First-principles data

Task: estimate the TASK result for an O vacancy near the interface in HfO₂/SiO₂/Si(001) (depth 4.6 Å into a-HfO₂ from the second SiO₂–HfO₂ interface (interface 3), bonded to 3 Hf) (remark: one site in one model; a metastable level in HSE06; includes a wider rearrangement of the stack; not converged with the cell's size; a lower structure may be missing; the same calculation in HSE06 missed its lab check).
Answer: defect level (+2/+1) above EV of silicon 0.64 eV